Computed values

With DFT (r2SCAN), we obtain for Cl on O's site in amorphous InGaZnO4 of low density (4.75 g/cm³) (charge +1, as a chloride ion, with Cl bonded to Zn at 2.45 Å, In at 2.61 Å, Zn at 2.63 Å, Zn at 2.82 Å) (remark: a learned potential made the glass) a highest harmonic wavenumber of the defect's atoms, with the host held of 259 cm-1 and a Bader charge of that Cl of -0.67 e.
With DFT (r2SCAN), we obtain for oxygen interstitial (O_i) in a-In-Ga-Zn-O with In:Ga:Zn = 5:1:6 (charge -2, as an oxide ion, with O bonded to Zn at 1.98 Å, Zn at 2.02 Å, In at 2.15 Å, In at 2.39 Å) (remark: a learned potential made the glass) a highest harmonic wavenumber of the defect's atoms, with the host held of 491 cm-1 and a Bader charge of that O of -1.27 e.